Compound & Symmetry & Functional & Bulk modulus K [GPa] \\
\hline
rhombohedral In2SeS & #160 & PET-OMAD-S+D3(BJ) (machine-learned potential) & 36 \\
orthorhombic Zn5Al3 intermetallic & #22 & PET-OMat-S (machine-learned potential) & 63 \\
orthorhombic sodium lithium aluminum oxide NaLiAl2O4 & #20 & MACE-MPA-0 (machine-learned potential) & 82 \\
trigonal HfSSe & #156 & rev-vdW-DF2 & 36 \\